{"compound": "Pb2SnO4", "space_group": "Pbam, orthorhombic", "method": "HSE06+D3", "calculated band gap Eg [eV]": 3.1}
{"compound": "Sr2Ta2O7", "space_group": "P2_1/c, monoclinic", "method": "HSE06", "calculated band gap Eg [eV]": 4.5, "experimental value": "Sr2Ta2O7 (Cmcm): band gap = 4.5 eV"}
{"compound": "YCu8", "space_group": "R-3m, rhombohedral", "method": "r2SCAN", "calculated band gap Eg [eV]": 0.0}
{"compound": "PtGe2Te2I2Br2", "space_group": "P-3m1", "method": "HSE06", "calculated band gap Eg [eV]": 1.1}